DFT results

| formula | symmetry | functional | ΔE_f [eV/atom] |
|---|---|---|---|
| gadolinium zinc indium selenide GdZnInSe₃ | Cmcm | r²SCAN+rVV10 | -1.22 |